Compound; Functional; Remark; E_ad from the free atom, after surface incorporation or rearrangement [eV]
lone Re adatom on F/Si(111) with every first-layer Si atom bearing one F; r²SCAN+rVV10; "this method missed its lab check on metal adatoms; may depend on the cell and k-mesh; an idealized termination; one such structure, met by chance"; -4.799